Simulation summary

r2SCAN+rVV10 gives the etch step (*Ge)SiF3 + *Ge-F → *Ge + *Ge + SiF4(g) (SiF4 leaving, with a neighbour's F; once the site has reacted with 2 F2; Ge in place of two of the site's Si neighbours) on silicon (100)-(2×1) with a single fluorine on each dimer atom (in-plane supercell area: 1.18 nm2) a Si-F separation at the saddle point (bond formed in the reaction) of 1.72 Å, a germanium-fluorine distance in the transition-state geometry, for the bond that breaks of 2.07 Å, a silicon-germanium distance in the transition-state geometry, for the bond that breaks of 2.60 Å and a lower bound on the barrier's imaginary frequency along the reaction coordinate at the transition state of 43 cm^-1.